1. PbSe, 2D form: rVV10 mean electron mass 0.13 m_e
2. rhombohedral Zn<sub>5</sub>S<sub>3</sub>Se<sub>2</sub> (space group R3m): PBEsol mean electron mass 0.14 m_e
3. tetragonal SrCaSn<sub>2</sub>O<sub>6</sub> (space group P4/mmm): vdW-DF-cx mean electron mass 0.17 m_e
4. triclinic AuAlPt<sub>2</sub>F<sub>12</sub> (space group P-1): PBEsol (remark: doubtful) mean electron mass 3.16 m_e
5. rhombohedral BaLa<sub>2</sub>HfO<sub>6</sub> (space group R32): PBEsol mean electron mass 0.51 m_e
6. monoclinic W<sub>3</sub>MoS<sub>2</sub>Se<sub>6</sub> (space group Pm), +3% uniaxial strain along [010]: PBE+D3(BJ) (remark: doubtful) mean electron mass 0.52 m_e
7. PdTe2, sheet, +2% biaxial strain in its plane: LDA+SOC mean electron mass 0.42 m_e
8. rhombohedral YLu<sub>2</sub>ScO<sub>6</sub> (space group R3), -0.5% biaxial strain in the (11-20) plane: r2SCAN mean electron mass 0.55 m_e
9. ferroelectric orthorhombic ZrO<sub>2</sub>, +1.6% uniaxial strain along [001]: PBE (remark: doubtful) mean electron mass 1.32 m_e
10. rhombohedral LuSbO<sub>3</sub> (space group R-3): PBEsol mean electron mass 0.61 m_e
11. monoclinic Sn<sub>3</sub>S<sub>2</sub>Se (space group C2/m): rev-vdW-DF2 (remark: doubtful: the gap is so narrow that the bands may be inverted) mean electron mass 0.23 m_e
12. monoclinic ZnCdSi<sub>2</sub>O<sub>6</sub> (space group Cm), +0.75% biaxial strain in the (010) plane: PBEsol mean electron mass 0.30 m_e
13. K2TaNbO6 (space group P4/mmm): PBE (remark: doubtful) mean electron mass 0.39 m_e
14. orthorhombic SnPbZr<sub>2</sub>O<sub>6</sub> (space group Pmm2): PBE mean electron mass 0.36 m_e
15. montroydite (HgO) (space group Pnma), +2.25% shear strain between [001] and [100]: PBE (remark: doubtful) mean electron mass 1.30 m_e
16. Sr3Ga2O5Cl2 (space group I4/mmm), on the lattice of Ca3Ga2O5Cl2: PBE+D3(BJ) mean electron mass 0.38 m_e